Calculated properties

Within DFT-r2SCAN, GaAs (F-43m) with Sn replacing 1.56% of the Ga atoms (3.4×10²⁰ cm⁻³) (periodic neutral impurities, r2SCAN lattice of the undoped host, spin-orbit coupling neglected) (remark: not checked against measurements) is found to have an energy of the L valley above the CBM (undoped) of 0.410 eV and a Δ(E_L − E_c) of the L conduction valley on doping of -0.004 eV. Within ωB97M-V//ωB97X-D3(BJ), gaseous Ir(MeCp)(chd) (name: (1,3-cyclohexadiene)(methylcyclopentadienyl)iridium) is found to have a ΔE_relax (cation, neutral geometry → cation geometry) of -0.55 eV. Within r2SCAN+rVV10//rev-vdW-DF2, the O2 adsorbate on the Rh(111) slab with a pre-existing adlayer of 1.3 Cp rings/nm² (periodic surface cell of 1.57 square nanometres) (remark: the same calculation in rev-vdW-DF2 missed its lab check on clean surfaces; the slab's lower magnetic state isn't used) is found to have a chemisorption or physisorption energy (negative if bound) of -1.85 eV. Within DFT-HSE06, t-phase ZrO2 (P42/nmc) with 6.25% Nd (cation-site basis) and 1.56% compensating O vacancies (O-site basis) (zero stress, one Zr30Nd2O63 special quasirandom structure (SQS)) (remark: not checked against measurements; 4f levels left out) is found to have a calculated band-gap energy (counting any defect levels) of 5.60 eV.